First-principles data

At the PBEsol level, LiCuGa2Se2S2 (C2) (remark: doubtful) shows a static relative permittivity of 10.1.